Formula, Symmetry, Theory, Result
tetragonal PrNi₂Bi₂, P4/nmm, DFT (r2SCAN), reflectivity at 450 nm 42 %; reflectivity at 550 nm 52 %; reflectivity at 633 nm 54 %; reflectivity at 650 nm 55 %
monoclinic C₆H₆AgNO₄, P2₁/c, r2SCAN+rVV10, ΔHf -0.38 eV atom⁻¹
monoclinic Ba₂Ag(BO₃)₂, C2/m, DFT (r2SCAN), O 2p electron count per atom (filled states) 5.1; DOS-weighted average of E − E_VBM over occupied O 2p states -3.16 eV
monoclinic LiAgPdF₅, C2/c, DFT (r2SCAN), volume per atom 14.1 Å³ per atom
tetragonal NbTcO₄, I4₁md, DFT (r2SCAN), net magnetic moment μ 0.00 μ_B/atom
tetragonal EuPdGe₃, I4mm, DFT (r2SCAN), net magnetic moment μ 0.00 μ_B/atom
Ni15Zn4Sb, P4/mmm, DFT (r2SCAN), volume per atom 11.3 Å³ per atom
orthorhombic Y₂Pt₄Ga₅, Fmmm, DFT (r2SCAN), mean Bader atomic volume of yttrium 15.8 Å³; mean Bader atomic volume of platinum 23.1 Å³; mean Bader atomic volume of gallium 15.2 Å³
trigonal CsCo₄Cl₈, P3, r2SCAN+U+rVV10, closest Co–Cl contact distance 2.26 Å; closest Cs–Cl contact distance 3.66 Å
tetragonal CaScGe, P4/nmm, DFT (r2SCAN), abs(CQ) for Sc 3.53 MHz; position of the highest-frequency peak in the scandium NQR spectrum 0.755 MHz; electric field gradient (EFG) Vzz at germanium nuclei 1.48 ×10²¹ V/m²; ηQ(Ge) 0.00; abs(CQ) for Ge 7.03 MHz; position of the highest-frequency peak in the germanium NQR spectrum 1.17 MHz
rhombohedral SrCuAu₄Sn₂, R3̄m, DFT (r2SCAN), volume per atom 21.8 Å³ per atom
triclinic Na₂Cu(SeO₄)₂, P1̄, r2SCAN+U, abs(CQ) for Cu 58.7 MHz; position of the highest-frequency peak in the copper NQR spectrum 29.4 MHz; electric field gradient (EFG) Vzz at selenium nuclei -5.55 ×10²¹ V/m²; ηQ(Se) 0.77
rhombohedral NaAc₂TaS₆, R3̄, r2SCAN+rVV10, electric field gradient (EFG) Vzz at sodium nuclei 0.53 ×10²¹ V/m²; ηQ(Na) 0.00; abs(CQ) for Na 1.34 MHz; position of the highest-frequency peak in the sodium NQR spectrum 0.670 MHz; electric field gradient (EFG) Vzz at actinium nuclei 20.2 ×10²¹ V/m²; ηQ(Ac) 0.00
tetragonal Pd₄CuGaAs, P4/mmm, DFT (r2SCAN), volume per atom 15.0 Å³ per atom
Ta2Ir2InSb, I-42d, DFT (r2SCAN), bulk modulus divided by modulus of rigidity 2.44; P-wave velocity VP 4.68 km/s; vt 2.41 km/s; average speed of sound 2.70 km/s; Debye temperature 297 K; κ_min 0.72 W m-1 K-1
orthorhombic Y₅Zn₂Te₂, Cmce, r2SCAN+rVV10, calculated energy gap 0.00 eV